(Lu, Nb)-codoped t-HfO2 (P42/nmc) with dopants on 3.12% and 3.12% of cation sites, respectively, zero stress, one Hf30LuNbO64 special quasirandom structure (SQS) / DFT-LDA (remark: the same calculation in r2SCAN+rVV10 missed its lab check) / one third of the trace of the static dielectric tensor at fixed strain 54.2 / lowest principal low-frequency permittivity at constant strain, electronic plus ionic 19.0 / intermediate principal value of the clamped static dielectric tensor 68.5 / largest principal static relative permittivity ε^S 75.2
4H-SiC (P6_3mc), Si-site Mn (MnSi), 4H polytype, charge -1, spin 2, on the quasi-cubic site of Si, about Cs symmetry, nucleus: Si with 4 C at 1.87 to 1.91 Å, 3.1 Å from the atom with the most spin, mean of 3 alike / DD-PBE0 on HSE06 geometries / site spin magnetisation (Voronoi-cell integration) 0.019 electrons
reaction Mo(CH3C(CH2)(CH3)N)((CH3)3CN)(N(CH3)2)2* → Mo((CH3)3CN)(N(CH3)2)2* + CH3C(CH2)(CH3)N* on Mo(321) / optB88-vdW//rev-vdW-DF2 (remark: the same calculation in rev-vdW-DF2 missed its lab check) / E_a from the adsorbed reactant 0.92 eV
a-Si3N4 slab terminated by NH2 (4.3 nm⁻²) and NH (4.3 nm⁻²), reaction N-H* + MoCl5 → N-MoCl4* + HCl at a full inhibitor layer of 2,2,6,6-tetramethyl-3,5-heptanedione (enol) (bound by Hthd + NH2* → C11H19O2* + NH3; 1.7 per nm²), surface cell area 1.16 nm² / optB88-vdW//r2SCAN+rVV10 (remark: not checked against measurements; a higher saddle may lie on the way; from a constrained structure, not a true saddle; its edge-sharing tetrahedra may be unusually reactive; its electronic state is in doubt; one patch of a glass that a learned potential made; the slab has a lower form) / energy barrier with respect to the adsorbed state 1.90 eV
an O vacancy with added 2 F near the interface of amorphous HfO2 on amorphous InGa3Zn2O8, 2.0 Å into the amorphous HfO2 from interface 1 / HISS (remark: one site in one model; shallow levels aren't counted; includes a wider rearrangement of the stack) / lowest-formation-energy charge state with the Fermi level at the valence band edge of amorphous InGa3Zn2O8 2 e / stable charge state at the CBM of amorphous InGa3Zn2O8 0.00 e
amorphous In-Ga-Zn oxide (In:Ga:Zn = 5:1:3), O atom (bonded to 2 In and 2 Zn; 3.07 Å from the defect) at an O vacancy (charge 0; the missing O was bonded to 3 In; nearest metals In at 2.0 Å, Zn at 2.2 Å, In at 2.4 Å, In at 2.5 Å and In at 2.9 Å) / LAK on r2SCAN geometries (remark: such values missed their lab check; a learned potential made the glass; the structure isn't a minimum in HSE06; it may ionize in a larger cell) / NQCC C_Q for ¹⁷O 2.43 MHz
HfF4 (100), reaction Hf* + 4 F* + 4 CH3OH(g) → Hf vacancy + Hf(OCH3)4(g) + 4 HF(g) at a top Hf atom (originally bonded to 6 F), 1.52 nm² supercell / ωB97M-V//r2SCAN+rVV10 (remark: r2SCAN+rVV10 missed its lab check on which materials etch) / overall reaction energy per atom removed 5.46 eV
GaN(10-10), with one OH on each top Ga and one H on each top N, etch step *Ga + *OH + HBr(g) → *Ga-Br + H2O(g) (HBr turning OH into H2O), 0.99 nm² cell / RPBE//r2SCAN+rVV10 (remark: not checked against measurements; a higher saddle may lie on the way; the saddle covers only a later part of the step; the saddle covers only part of the step) / ΔE‡_rev (adsorbed products → TS) 0.77 eV